* CdTe (F-43m), interstitial Ag at the Te core of the 30° Shockley partial, Burgers vector 1/6⟨112⟩, line along ⟨110⟩, glide plane (111), lowest core structure found, one defect per 18.5 Å of line: HSE06 on r2SCAN geometries (remark: the same calculation in r2SCAN missed its lab check in Si; includes the potential of a charged line, which depends on the cell) binding energy to the dislocation in charge state +1 (positive = attractive) 1.16 eV
* Ga on Ta's site in amorphous TaC, mean over sites: PBEsol on r2SCAN geometries (remark: not checked against measurements; a learned potential made the glass; some hops end in hardly any well; other atoms move most in some hops; some hops don't start from their lowest state; sites were chosen for an easy hop of the host's atom) migration barrier into a neighboring Ta vacancy 0.40 eV
* W migration in bulk Ir: DFT (r2SCAN) (remark: this method missed its lab check) Arrhenius activation energy for diffusion, including any point-defect formation term 4.87 eV
* Ti migration along the coincidence-lattice interface of Rh(111) with Si-terminated 3C-SiC(111), 4:3 surface unit cells, twist angle 30°, in-plane strain in SiC of 0.7% and 0.7%: DFT (r2SCAN) (remark: this method missed its lab check; an idealized interface) migration barrier of the Ti_Rh–V_Rh complex in the [-101] direction 1.95 eV, migration barrier of the Ti_Rh–V_Rh complex in the [1-21] direction 1.95 eV
* H2O(ads) → OH(ads) + H(ads) on MeCp-covered Ru(0001) (1.9 MeCp/nm²), 1.59 nm² of surface per periodic cell: rev-vdW-DF2 (remark: this method missed its lab check on clean surfaces' barriers; the clean surface's cell may differ in width) coverage-induced shift of the transition-state energy from its clean-surface value, both relative to the gas phase -0.07 eV
* ferroelectric orthorhombic HfO2, titanium–vacancy complex (Ti(Hf)–V(O)), charge +1, spin 1/2, on the O site with 4 Hf at a mean 2.18 Å, about C1 symmetry, nucleus: O with 2 Hf at 2.03 to 2.09 Å and 1 Ti at 2.04 Å, 2.04 Å from the atom with the most spin: r2SCAN on HSE06 geometries (remark: the electron may be partly the host's own) nuclear quadrupole coupling constant of ¹⁷O 1.38 MHz, integrated spin magnetization in the atom's Voronoi volume 0.014 electrons
* (101) face of α-cristobalite (SiO2) bearing 4.9 single silanols (≡Si–OH) per square nanometre, reaction O-Si(OEt)3* + H2 → O-SiH(OEt)2* + EtOH (co-reactant's ligand exchange; following O-H* + Si(OEt)4 → O-Si(OEt)3* + EtOH; the grafted Si is bonded to one O of the surface), calculated in a cell of 1.63 square nanometers: HSE06-D3(BJ)//r2SCAN+rVV10 (remark: r2SCAN+rVV10 missed its lab check on barriers) Ea (from the adsorbed state) 2.07 eV, transition state energy ETS referenced to the non-interacting reactants 2.01 eV, E(TS) − E(adsorbed products) 1.33 eV, overall barrier height including desorption, max(Ej − Ei) over all states i and later states j 2.07 eV
* the gas-phase protolysis Co(acac)2 + CH3CH(CH3)OH → Co(CH3CH(CH3)O)(acac) + Hacac, Hacac: acetylacetone (enol), acac: acetylacetonate: PBE0-D3(BJ)//ωB97X-D3(BJ) (remark: the same calculation in ωB97M-V missed its lab check on transition metals' reaction enthalpies) enthalpy change from reactants to products at 298 K 113.1 kJ/mol
* AlGaTe3 monolayer, α-In2Se3 structure, tellurium-aluminum-tellurium-gallium-tellurium from the bottom, reference: polar form with bottom tetrahedral metal, AbCaB configuration with both cations octahedral and the middle anion centred, at the polar form's lattice constant: DFT (PBEsol) (remark: not checked against measurements; rough, as the gap is nearly or fully closed; the gap closes away from the polar form, so it's sensitive to the k-mesh; the polar form is unstable) energy relative to the polar form 8.76 meV per 5-atom cell
* 2H-AlN, tungsten on the aluminum site (W(Al)), spin-polarized, total moment 3 μB at charge state 0 and 4 μB at charge state -1: hybrid DFT (HSE06) (remark: the spin is unsure) (0/1-) acceptor level above the valence band 4.56 eV, (0/1-) acceptor level below the conduction band 1.04 eV
* reaction Hf(N(CH3)2)4(NH3)* → Hf(N(CH3)2)3(NH3)* + N(CH3)2* on Hf/N-terminated HfN(100): rev-vdW-DF2 (remark: this method puts whole depositions too far uphill) energy of reaction with all species adsorbed separately -0.42 eV
* C (Fd-3m), vacancy of C next to interstitial H, net spin 1 μB at charge 0 and 2 μB at charge -1: DD-r2SCAN (remark: may be a broken-symmetry spin state; such values missed their lab check) vertical PL energy, conduction band electron captured by the defect at q = 0 2.88 eV, Franck-Condon photoionization energy for electron release from charge -1 3.12 eV, vertical emission energy for radiative hole capture at charge state -1 2.47 eV, vertical optical transition energy for hole ionization at q = 0 2.71 eV
* amorphous Ga2O3 (a-Ga2O3), O atom (bonded to 3 Ga; 3.32 Å from the defect) at interstitial H (charge -1; as a hydroxyl; nearest metals Ga at 2.4 Å, Ga at 2.5 Å, Ga at 2.8 Å, Ga at 3.0 Å and Ga at 3.0 Å): DFT (r2SCAN) (remark: not checked against measurements; a learned potential made the glass; metals trap two of the electrons; includes a lasting rearrangement of the glass; without the cell's charged background, about 0.2 eV higher per unit of positive charge; with the core hole its sign may differ) initial-state chemical shift of the O 1s binding energy from its mean in the defect-free film -0.24 eV, initial-state O 1s core-level shift (CLS) from the same atom's binding energy in the pristine structure -0.34 eV
* O vacancy with added NH near the interface of orthorhombic HfO2(100) on amorphous SiO2, 0.7 Å deep in the o-phase HfO2, relative to interface 1: TASK (remark: one site in one model; a metastable level in HSE06; the passivant doesn't stay bonded at the defect; its depth differs with its charge; the same calculation in HSE06 missed its lab check) CTL (+4/+3) relative to the o-HfO2 VBM 1.95 eV, CTL (+3/+2) relative to the o-HfO2 VBM 1.58 eV, CTL (+2/+1) relative to the o-HfO2 VBM 1.74 eV
* amorphous indium-zinc oxide (2:1 In:Zn), H atom (neighbours In at 1.73 Å (which has 5 O), Zn at 1.82 Å (3 O), In at 2.11 Å (6 O); nearest O at 2.25 and 2.39 Å) at interstitial H (charge -1; as H on metal; nearest metals In at 1.7 Å, Zn at 1.8 Å, In at 2.1 Å, In at 3.3 Å and In at 3.4 Å): HSE06 on r2SCAN geometries (remark: such values missed their lab check, which had only other elements; a learned potential made the glass; usually not the lowest form at this charge) ²H quadrupole coupling C_Q (eQV_zz/h) 0.063 MHz, EFG asymmetry parameter η 0.79
* AlSb (F-43m) with Cd replacing 1.56% of the Al atoms (2.7×10²⁰ cm⁻³), neutral dopant repeated periodically, cell clamped at the dopant-free r2SCAN+rVV10 lattice, SO coupling ignored: LAK on r2SCAN geometries (remark: not checked against measurements) depth of EF below the valence-band edge for rigid undoped-host bands with the same hole count 0.115 eV, density of states at EF with the host bands unperturbed and EF shifted to give the same hole concentration 3.6e+21 per eV per cm³
* amorphous In-Ga-Zn-O (In:Ga:Zn = 1:2:1), In atom (with a share of the trapped electrons; neighbours O at 2.11, 2.22 and 2.59 Å; nearest metal Zn at 2.64 Å; 3.1 Å from the defect) at interstitial H (charge -1; as a hydroxyl; nearest metals In at 2.6 Å, In at 2.6 Å, Ga at 2.7 Å, Ga at 2.8 Å and Ga at 3.0 Å): DFT (r2SCAN) (remark: such values missed their lab check, which had only other elements; a learned potential made the glass; metals trap two of the electrons, and in HSE06 such forms are almost never as stable as charge +1; includes a lasting rearrangement of the glass) quadrupole coupling constant C_Q of ¹¹⁵In -527 MHz, EFG asymmetry parameter η 0.72
* fluorinated hexagonal wurtzite (P6_3mc) ZnO(10-10) with 11.9 F/nm², ligand transfer F* + CH3COCl → Cl* + CH3COF, which hands Cl to a top Zn atom (originally bonded to 4 F and 1 O), simulation cell with a 1.34 nm² cross-section parallel to the surface: HSE06-D3(BJ)//r2SCAN+rVV10 (remark: not checked against measurements; the surface is metastable, as it has a lower form) energy of the most stable bound state found, relative to the separated reactants -1.41 eV, ΔE from the most strongly bound state found to the isolated products 0.60 eV
* bare rutile TiO2(110), C atom (in C5HF6O2; bonded to O and 2 C; one of 2 alike) of reacted hexafluoroacetylacetone (enol) (split into C5HF6O2 (on Ti) and H (on O)), coverage 0.87 per nm²: HSE06 ΔSCF on r2SCAN+rVV10 geometries (remark: its lab check passed, but had no case like this; other products may be lower) C 1s binding energy (referenced to the vacuum level of the adsorbate-free surface, calibrated to one measured line) 293.48 eV
* amorphous In-Zn oxide (In:Zn = 1:1), O atom (bonded to 2 In and 3 Zn; to 2 In and 2 Zn without the defect; 3.62 Å from the defect) at an O vacancy with one H 4.1 Å away (charge -1; as H on metal; the missing O was bonded to 2 In and 2 Zn; the metals nearest to the vacant site are Zn at 1.6 Å, In at 1.8 Å, In at 2.5 Å, In at 3.1 Å and Zn at 3.3 Å): DFT (r2SCAN) (remark: such values missed their lab check; a learned potential made the glass; metals trap two of the electrons, and in HSE06 such forms are almost never as stable as charge +1) nuclear quadrupole coupling constant C_Q of ¹⁷O 0.87 MHz, EFG asymmetry parameter η 0.61
* the reaction Ni(CH2CHCH2)2* + H* → Ni(CH2CHCH2)* + CH3CHCH2* on Ni-terminated δ-Ni2Si(100) (axes b < a < c): harmonic transition-state theory on rev-vdW-DF2 (remark: this method missed its lab check on barriers; the barrier may be far too high, as the path may not begin at the reactant's lowest pose) base-10 logarithm of the per-site forward rate constant in s⁻¹ at 200 °C and unit coverages 4.2, base-10 logarithm of the per-site forward rate constant in s⁻¹ at 300 °C and unit coverages 5.7, base-10 logarithm of the per-site forward rate constant in s⁻¹ at 400 °C and unit coverages 6.8
* surface RhCl(CO) splitting into RhCl and CO, all adsorbed, on Al/Rh-terminated RhAl(110) precovered with 4.0 Cl per nm², 1.01 nm² of surface per periodic cell: rev-vdW-DF2 (remark: this method missed its lab check on clean surfaces' barriers; the barrier may be too high, as the path starts above the reactants' lowest state) reverse barrier referenced to the products adsorbed separately 0.41 eV, coverage-induced shift of the transition-state energy from its clean-surface value, both relative to the gas phase 0.41 eV
* NbSi2 (#180), interstitial indium diffusion: optB86b-vdW on r2SCAN geometries (remark: not checked against measurements) activation energy for migration in the [001] direction 1.87 eV, migration barrier in all three dimensions 2.15 eV, dissolution energy of In at the rate-limiting saddle point (reference: bulk indium) 6.56 eV
* TS2 of the OH⁻-mediated Si-Si bond cleavage in water for the silicon model cluster SiH(SiH3)2-SiH3, 4 further explicit waters, etchant at 1 mol/L, associative path; at this point: Si-Si breaks: B3LYP-D4/C-PCM Si–Si distance to the leaving group 2.996 Å, magnitude of the imaginary vibrational frequency 72 cm-1
* a-InGaZnO4 at a surface coverage of 6.9 OH/nm², reaction O-SnCl3* + H2O → O-SnCl2(OH)* + HCl (co-reactant's ligand exchange; following O-H* + SnCl4 → O-SnCl3* + HCl; the grafted Sn is bonded to one O and one OH of the surface), calculated in a cell of 1.16 square nanometers: RPBE//r2SCAN+rVV10 (remark: r2SCAN+rVV10 missed its lab check on barriers; a higher saddle may lie on the way; no saddle was found; one patch of a glass that a learned potential made; other bonds change too) Ea (from the adsorbed state) 0.88 eV
* bare W(100), one impact of a neutral 25 eV He atom, incident along the normal, on a line that passes 1.81 Å from W at the top and 1.89 Å from W at the top, slab at 0 K, depths below the host's highest atom, negative above it: r2SCAN molecular dynamics (remark: the total energy wasn't well conserved; one trajectory, not a mean) ΔE_pot at 0.4 fs 0.06 eV, ΔE_pot at 2.3 fs 0.19 eV, ΔE_pot at 4.1 fs 0.51 eV, ΔE_pot at 6 fs 1.20 eV, ΔE_pot at 8 fs 2.76 eV, ΔE_pot at 10 fs 4.89 eV
* diamond-cubic Ge (#227), yttrium substitutional (Y(Ge)), at the measured lattice, charge 0, spin 1/2, about C3v symmetry, nucleus: Ge with 4 Ge at 2.45 to 2.48 Å, 4.35 Å from the atom with the most spin, mean of 3 alike: PBEsol on HSE06 geometries (remark: this charge is never the stable one; probably depends on the cell's size; sensitive to the k-mesh; the isotropic part lacks core polarization) a_iso(⁷³Ge) -5.07 MHz, ⁷³Ge anisotropic hf coupling A_aniso (A∥ = A_iso + 2A_aniso) -1.33 MHz
* Si(111) whose top-layer Si atoms each carry one H, etch step Cl2(g) → Cl (on a further Si) + Cl (on a further Si), with the surface's Si-Si and Si-Si parted, and Si-H formed (the first reaction of Cl2 near the Si-Si back bond of (*Si)2SiCl2; once the site has reacted with 1 HCl), simulation cell with a 1.15 nm² cross-section parallel to the surface: transition-state theory on RPBE//r2SCAN+rVV10 (remark: r2SCAN+rVV10 missed its lab check on barriers; another bond may react more easily) log10 of the pseudo-first-order rate constant in s⁻¹ per free site, from the gas at 1 Torr and 25 °C -12.7, log10 of the pseudo-first-order rate constant in s⁻¹ per free site, from the gas at 1 Torr and 250 °C -5.9, log10 of the pseudo-first-order rate constant in s⁻¹ per free site, from the gas at 1 Torr and 600 °C -2.0
* HI on the Si-terminated IrSi(011) surface (axes b < a < c) with a precoverage of 8.9 I per nm², 1.57 nm² of surface per periodic cell: RPBE//rev-vdW-DF2 (remark: the same calculation in rev-vdW-DF2 missed its lab check on clean surfaces) adsorption energy ΔE_ads (exothermic negative) 0.11 eV
* β-Si3N4, carbon–hafnium complex (C(Si)–Hf(Si)), spin-polarized, total moment 1 μB at charge state -1 and 0 μB at charge state -2: DD-r2SCAN (remark: it has rearranged away from the named sites; such values missed their lab check) vertical PL energy, conduction band electron captured by the defect at q = -1 0.56 eV, Franck-Condon photoionization energy for electron release from charge -2 5.63 eV, vertical emission energy for radiative hole capture at charge state -2 1.32 eV, vertical optical transition energy for hole ionization at q = -1 6.39 eV
* H3PO4-promoted hydrolytic cleavage of the Si(NH2)2-NH bond (Si–N) in cyclic Si(NH2)2NH(SiH2NH)3 (a cluster model for silicon nitride) in water, associative pathway, 3 additional explicit waters, etchant concentration 1 mol/L: ωB97M-V/C-PCM//B3LYP-D4 (remark: this method missed its lab check; the change with temperature is unreliable; probably overstates the barrier, as another protonated group would leave first; another path, with a much lower barrier, may be taken instead; ωB97M-V's Si-N barriers are far below those from measured etch rates) log10 of the Eyring rate constant per bond (s⁻¹) at 80 °C and 1 M etchant 4.8, log10 of the Eyring rate constant per bond (s⁻¹) at 160 °C and 1 M etchant 4.5
* Lu2Ni2In (#65), in the setting with a < b: DFT (r2SCAN) (remark: not checked against measurements) AFS (sum of spin-up and spin-down) 23.0 Å⁻², mean Fermi velocity vF 6.16 ×10⁵ m/s, Fermi-level DOS per atom 0.477 states/(eV atom)